Calculated properties

monoclinic KSn2SbTe4 (space group C2/m, monoclinic) by r²SCAN+rVV10 => V/N 34 Å3/atom